Calculated properties

B31 NiSi ([010] axis strained uniaxially by -0.5%) was studied in PBEsol, where its density of states within about 0.2 eV of the Fermi level equals 0.245 states/eV per atom, its energy relative to the unstrained cell equals 0.075 meV/atom and its uniaxial stress, positive in tension equals -0.587 GPa.
Within r²SCAN, CsCl-type SbIn is found to have a density of states within about 0.2 eV of the Fermi level of 0.546 states/eV per atom and a mean Fermi velocity of 12.00 10⁵ m/s.
Within PBE, AuMg3 (P63/mmc) (under biaxial strain of -1.6% in the (0001) plane) is found to have a density of states within about 0.2 eV of the Fermi level of 0.293 states/eV per atom, an energy relative to the unstrained cell of 4.724 meV/atom and a mean in-plane stress, positive in tension of -2.405 GPa.
A15 AuNb3 (cell parameters taken from Nb3Rh) was studied in PBEsol, where its density of states within about 0.2 eV of the Fermi level equals 1.361 states/eV per atom.
Ti2CSi (Pmmn) (at 12 GPa) was studied in PBEsol, where its density of states within about 0.2 eV of the Fermi level equals 0.360 states/eV per atom.
MnTe (P63/mmc) (under biaxial strain of +1.5% in the (11-20) plane) was studied in PBEsol (remark: doubtful), where its density of states within about 0.2 eV of the Fermi level equals 0.304 states/eV per atom.
MoPtS4 (P-6m2) was studied in LDA, where its density of states within about 0.2 eV of the Fermi level equals 0.537 states/eV per atom.
Within PBEsol, MoTiCN (P3m1) is found to have a density of states within about 0.2 eV of the Fermi level of 0.362 states/eV per atom.